First-principles data

H atom transfer from adsorbed CH3CCH2 to the Al-terminated NiAl(100) surface, leaving CH3CCH* by harmonic transition-state theory on r²SCAN+rVV10//rev-vdW-DF2 (remark: the same calculation in rev-vdW-DF2 missed its lab check on barriers) -> base-10 logarithm of the forward reaction rate constant in s⁻¹ at 200 °C 8.0, base-10 logarithm of the forward reaction rate constant in s⁻¹ at 300 °C 8.9, base-10 logarithm of the forward reaction rate constant in s⁻¹ at 400 °C 9.5, log10(k_rev/s⁻¹) at 300 °C, per site at unit coverages 5.8
Ga2O3 (amorphous), O atom (of a hydroxyl; neighbours Ga at 1.98 Å (which has 5 O), Ga at 2.01 Å (5 O); H at 0.970 Å; 0.97 Å from the defect) at interstitial H (charge -1; as a hydroxyl; nearest metals Ga at 2.4 Å, Ga at 2.5 Å, Ga at 2.8 Å, Ga at 3.0 Å and Ga at 3.0 Å) by HSE06 ΔSCF on r²SCAN geometries (remark: a learned potential made the glass; metals trap two of the electrons; includes a lasting rearrangement of the glass; without the cell's charged background, about 0.2 eV higher per unit of positive charge) -> O 1s XPS binding energy shift vs. the mean over O atoms in the defect-free film 0.46 eV